crystal	symmetry	system	method	remark	result
cation-codoped polar orthorhombic Hf₀.₅Zr₀.₅O₂ containing Sc (6.25% of cation sites) and Ta (6.25% of cation sites)	-	stress-free, one quasi-random Hf14Zr14Sc2Ta2O64 cell, single domain, axis 1 the long one and 3 along the polarization as counted from fluorite	r²SCAN+rVV10	not checked against measurements	d33 -2.3 pm/V; d31 -3.0 pm/V; d32 -2.3 pm/V; d15 -3.0 pm/V; d24 7.4 pm/V; substrate-clamped piezoelectric response d33,f along c -3.87 pm/V
polar orthorhombic (Pca21) ZrO2 with Cd on 9.38% of the cation sites and compensating vacancies on 4.69% of the O sites	-	stress-free, one quasi-random Zr29Cd3O61 cell	DFT-PBEsol	not checked against measurements; the polar phase is strongly distorted	calculated E_g (counting any defect levels) 3.33 eV
wurtzite Al₀.₆₇Sc₀.₃₃N with 16.7% La on the cation sublattice	-	(0001) film at +2% biaxial strain, one quasi-random Al24Sc16La8N48 cell, lowest unconstrained path found for polarization reversal in 48 formula units	HSE06 on r²SCAN+rVV10 geometries	-	calculated E_g (at the transition state) 3.29 eV
Ru(0001), with a quarter layer of O in hcp hollows (2×2)	-	Si atom (bonded to 3 C and Cl) of intact adsorbed SiMe3Cl, coverage 0.99 per nm²	r²SCAN ΔSCF on r²SCAN+rVV10 geometries	its lab check passed, but had no case like this; at best metastable, as a reacted form is lower	Si 2p3/2 BE (vs. E_F, one-point calibration to experiment) 101.22 eV
a-SiO₂ functionalized with OH at 4.1 groups/nm²	-	surface O atom (bonded to Si, and to W of the adsorbate; 0.4 Å below the adsorbate-free surface's top heavy atom) beside the adsorbed product of the step O-H* + O-W(NtBu)2(NMe2)* → (O)2W(NtBu)2* + HNMe2 (earlier: W(NtBu)2(NMe2)2 binds at O-H and loses NMe2 as HNMe2), coverage 0.69 per nm²	r²SCAN on r²SCAN+rVV10 geometries	one small patch, and a learned potential made the glass; the surface is metastable, as it has a lower form; the product may have lower forms	atoms-in-molecules (AIM) charge on O in the ground state -1.42 e; q_Bader(O) with the core hole (hole charge included) -0.82 e
hydrogen interstitial (H_i) in a-In-Ga-Zn-O with In:Ga:Zn = 1:1:4	-	156-atom sample no. 2	DD-PBE0	a learned potential made the glass; not checked against measurements	energy below the CB edge at which the formation energies of the most stable +1 site and the most stable -1 site cross (hydride only for charge -1) -0.61 eV; depth of the thermodynamic transition level ε(+1/-1) below the CBM, using the most stable site for each charge -0.43 eV
gas-phase reaction BEt3 → BEt2 + Et	-	-	ωB97M(2)//PBE0-D3(BJ)	not checked against measurements	ΔH_diss(298 K) of the bond 422.0 kJ mol⁻¹
bare Cu(111)	-	reaction SiH3(NiPr2) → C6H16NSi* + H* (by C-H scission; SiH3(NiPr2) = (diisopropylamino)silane) at a full inhibitor layer of butanethiol (bound by BuSH → C4H9S* + ½ H2; 6.1 per nm²), less one molecule per cell,, 1.48 nm² cell	optB88-vdW//r²SCAN+rVV10	not checked against measurements; other bonds change too	ΔE_rxn (separated reactants → adsorbed products) 1.17 eV
diffusion of the Ni self-interstitial along the Σ7 (321)[-111] symmetric tilt grain boundary in CsCl-type NiAl	-	-	DFT-PBEsol	not checked against measurements	ΔE_seg (reference: same defect in bulk NiAl, negative = segregation favored) -3.21 eV
monoclinic HfO₂	P2₁/c	La(Hf)–Hᵢ, net spin 2 μB at charge +2 and 1 μB at charge +1	HISS	the same atoms are lower as another defect; such values missed their lab check	vertical optical emission energy, conduction band to defect, charge +2 before capture 4.31 eV
substitutional rhenium on the molybdenum sublattice of an unsupported 2H-MoS₂ monolayer at 2% tensile biaxial strain	-	-	DFT-HSE06	depends on the cell's size; a hybrid suits the metal reservoir poorly; a lower bound, as the guest's own compounds aren't counted; not checked against measurements	formation energy of the neutral defect (Mo-rich, Re from hcp Re) 1.76 eV; formation energy of the neutral defect (S-rich, Re from hcp Re) -1.12 eV
ordered Hf₀.₅Zr₀.₅O₂	P1̄	Si(O) center, an ordered alloy, on the 2i site with 1 Hf + 2 Zr + 1 O neighbours at a mean 2.20 Å	r²SCAN with HSE06 band edges	-	ZPL (h⁺ capture at q = 0) 4.12 eV; lattice relaxation energy for hole capture by the 0 charge state 0.93 eV; mean phonon energy E_ph for capture of a hole by the 0 charge state 57 meV; lower bound on the Huang–Rhys factor S for hole capture in charge state 0 16.3; classical hole capture barrier from the configuration coordinate diagram (initial charge 0) 2.74 eV; spectral width of the emission at T = 300 K (h⁺ capture, initial q = 0) 0.61 eV
wurtzite AlN	P6₃mc	Alᵢ center, charge +1	DFT-r2SCAN	such values missed their lab check, which had only other elements	initial-state shift in Al 2p core-electron binding energy (ΔCEBE) from its perfect-crystal value, for a single atom 0.0 Å from the defect center -0.29 eV; Al 2p E_B(defective) − E_B(pristine), initial state only, single atom, 3rd highest value of 3 kinds of site at 2.4 Å from the defect centre 0.38 eV; initial-state Al 2p core-level binding-energy shift relative to the perfect crystal, averaged over 2 atoms 2.4 Å from the defect center (2nd highest value among 3 site types at that distance) 0.78 eV; aluminum 2p initial-state chemical shift in binding energy, referenced to the perfect host and averaged over the 2 atoms in the highest-valued of 3 distinct sets located 2.4 Å from the centre of the defect 0.87 eV; initial-state shift in Al 2p core-electron binding energy (ΔCEBE) from its perfect-crystal value, for a single atom 2.5 Å from the defect center 1.04 eV; initial-state shift in Al 2p core-electron binding energy (ΔCEBE) from its perfect-crystal value, for a single atom 3.5 Å from the defect center 0.44 eV
the reaction Al(CH2CHCH2)(CH3)2* → Al(CH2CHCH2)(CH3)* + CH3* on Al/Co-terminated CoAl(110)	-	-	optB88-vdW//rev-vdW-DF2	this method puts whole depositions too far uphill; a bond is so stretched that an adsorbate may be little more than its pieces	reaction energy for separately adsorbed reactants and products -0.32 eV
a Si dangling bond (backed by two O and one Si) near the interface of SiO2 on Si0.75Ge0.25(110) strained to Si	-	1.4 Å into the amorphous SiO2 from interface 1, total charge +1, reaction: Si-H + H in a bond of the channel → bare Si + H2	DFT-r2SCAN	one path at one site in one model; the same calculation in HSE06 missed its lab check	barrier for the forward reaction 1.38 eV; reverse barrier 1.14 eV; energy change of the reaction (products minus reactants) 0.24 eV
cation–anion codoped Pca2₁ ZrO₂ (Gd on 6.25% of cation sites, F on 3.12% of anion sites)	-	stress-free, one quasi-random Zr30Gd2O62F2 cell, single domain, axis 1 the long one and 3 along the polarization as counted from fluorite	DFT (LDA)	not checked against measurements	stiffness tensor element c11 382 GPa; stiffness tensor element c22 385 GPa; stiffness tensor element c33 370 GPa; stiffness tensor element c23 135 GPa; stiffness tensor element c13 128 GPa; stiffness tensor element c12 162 GPa